Formula; Symmetry; Functional; Maximum phonon frequency [cm^-1]; Average phonon frequency ⟨ω⟩ [cm^-1]; First-moment Debye temperature [K]; max. phononic bandgap width [cm^-1]; Zero-point energy [meV atom⁻¹]; c_v at 298 K [J g⁻¹ K⁻¹]
Sr2NdTaO6; P2_1/c, no. 14; r2SCAN meta-GGA; 780; 288; 553; 105; 53.6; 0.346
AgOF; P-1; r2SCAN meta-GGA; 1412; 211; 404; 1061; 39.2; 0.472